{"formula": "Cu5 O10 V2", "sg": "No. 164", "xc": "r2SCAN+U", "bulk modulus [GPa]": 83}